Calculated properties

r2SCAN+rVV10 run on freestanding rutile-type TiO2 (P42/mnm) nanosheet with (110) faces and a thickness of 6 cation layers, unpassivated slab, 2×1 in-plane supercell, 1 Hf in place of Ti per 38 Å², dopants in the outermost cation plane (remark: not checked against measurements) finished: effective coordination number averaged over Hf sites = 5.8, mean Hf bond distance = 2.042 Å, mean Bader charge qB of hafnium = 2.61 e, average change in bond vectors far from the dopants = 0.00 Å